## LuWF6 (space group Fm-3m), at the lattice parameters of ScWF6
WC results
N(E) within ~0.2 eV of E_F: 1.480 states/eV per atom

## MgCdZn2O4 (space group I-4m2)
MACE-MPA-0 (machine-learned potential) results
formation energy per atom: -1.65 eV atom⁻¹

## KAuS2 (space group Cmcm)
DFT-HSE06 results
computed E_g^dir: 2.331 eV
hole conductivity effective mass (directional harmonic mean): 1.183 m_0

## Sc2FeSn4Ge2 (space group I4/mmm)
DFT-HSE06 results
atomic volume: 21.0 Å^3/atom

## CoFeAs (space group P4/nmm)
r²SCAN-L results
formation energy per atom: -0.05 eV atom⁻¹

## AgFeS2 (space group P6_3/mmc)
v2-sregTM results
spin polarization around the Fermi energy: -97.07 %
maximum local spin moment: 0.864 μ_B

## Cs2TiCl4IBr (space group I4mm)
DFT-PBEsol results
hole conductivity effective mass (directional harmonic mean): 0.902 m_0

## Ti3AlN2 (space group P6_3/mmc)
DFT-PBEsol results
formation energy per atom: -1.51 eV atom⁻¹

## TiTa3C3Si (space group R3m)
DFT-r2SCAN results
formation energy per atom: -0.68 eV atom⁻¹

## Mo5Ga2C3 (space group R-3m)
DFT-r2SCAN results
N(E) within ~0.2 eV of E_F: 0.609 states/eV per atom

## 33R-SiC (space group R3m), external pressure of 12 GPa
GFN1-xTB (tight binding) results
electron band mass: 0.57 m_0
experiment: SiC (phase not stated) at ambient pressure: electron mass 0.6 m_e

## RbCaSbBr6 (space group P312)
DFT-HSE06 results
density: 3.318 g/cm3
average nearest-neighbor distance: 2.900 Å
lattice parameter along the a axis: 7.427 Å
lattice constant c: 7.614 Å
avg. NN distance at the Br site (2 neighbors): 2.860 Å

## SnSi4O9 (space group C2), external pressure of 1.5 GPa
DFT-HSE06 results
computed E_g^dir: 4.537 eV

## TiPdAu (space group I4mm)
DFT (LDA) results
remark: doubtful: it includes the strain energy of another functional's geometry
formation energy per atom: -0.63 eV atom⁻¹

## BaPt3Si (space group P4/nmm)
DFT (LDA) results
remark: doubtful: it includes the strain energy of another functional's geometry
formation energy per atom: -0.75 eV atom⁻¹

## ZnSnN2 (space group R3m)
DFT-r2SCAN results
atomic volume: 13.6 Å^3/atom

## CdGeAs2 (space group P-4m2)
DFT-r2SCAN results
N(E) within ~0.2 eV of E_F: 0.125 states/eV per atom
arithmetic mean of the Voigt and Reuss shear moduli: 25.99 GPa
VRH Young's modulus: 68.19 GPa
C11: 92.40 GPa
C12: 36.58 GPa
C13: 47.62 GPa
experiment: CdGeAs2 (I-42d): shear modulus 28 GPa, Young's modulus 76.2 GPa

## HfNbCoGe2 (space group C2/m), +1% (001) biaxial strain
DFT-r2SCAN results
lattice parameter along the a axis: 9.568 Å
b-axis lattice constant: 3.969 Å
lattice constant c: 9.410 Å
density: 10.01 g/cm3
average nearest-neighbor distance: 2.452 Å
minimum first-shell coordination distance d_min of Ge: 2.290 Å

## Li4Sr4Bi3Sb (space group I4mm), +0.75% uniaxial deformation along [100]
DFT-HSE06 results
remark: doubtful
electron band mass: 0.51 m_0

## Mg2Zn3S2Se3 (space group Imm2), +1% (010) biaxial strain
DFT-PBEsol results
atomic volume: 22.7 Å^3/atom

## HgTe (space group P3221), -3.6% uniaxial strain along [0001]
HSE03 results
computed E_g^dir: 1.153 eV
median of the energy distribution of optical transitions: 3.215 eV
experiment: unstrained HgTe (zincblende, F-43m): band gap 0.0 eV (298 K, zero-gap, direct)

## Zn2BiSbO6 (space group R-3)
mBJ results
computed E_g: 3.32 eV

## NbNiSi (space group P4/nmm)
SevenNet-0 (machine-learned potential) results
lowest zone-center optical phonon frequency (negative if imaginary): 98.92 cm⁻¹

## RbScSSe (space group R3m)
SCAN+rVV10 results
atomic volume: 25.6 Å^3/atom

## LiFeBr2I2 (space group C2)
DFT-PBEsol results
remark: doubtful
hole conductivity effective mass (directional harmonic mean): 1.539 m_0

## Ca4CuO5 (space group I4/m), at the lattice parameters of Ca4AgO5
PBEsol+DMFT results
max. long-lived d moment (PM state): 0.946 μ_B
maximum instantaneous local moment of a d shell: 0.975 μ_B

## Nb3Mo2Ru (space group Cmmm), -1.5% (001) biaxial strain
PET-OMAD-S (machine-learned potential) results
atomic volume: 15.7 Å^3/atom

## Ti2Ta5 (space group R-3m), +1% uniaxial strain along [11-20]
PBEsol+DMFT results
max. long-lived d moment (PM state): 0.270 μ_B
maximum instantaneous local moment of a d shell: 1.627 μ_B
ratio of the quasiparticle effective mass to the band mass: 1.097

## HfZr2Pd4As4 (space group Pm)
DFT-r2SCAN results
formation energy per atom: -0.92 eV atom⁻¹

## Hf2Fe2Ir2TlGa (space group P-4m2)
LAK results
remark: doubtful: so small a gap may close between the k-points
computed E_g: 0.07 eV

## V2MoO8 (space group Cmm2), +1.5% uniaxial deformation along [100]
DD-r²SCANH results
computed E_g: 2.18 eV

## BaCoBi2 (space group Cmcm)
DFT-PBEsol results
density: 9.258 g/cm3
average nearest-neighbor distance: 2.827 Å
lattice parameter along the a axis: 4.871 Å
b-axis lattice constant: 18.44 Å
lattice constant c: 4.906 Å
avg. NN distance at the Co site (5 neighbors): 2.642 Å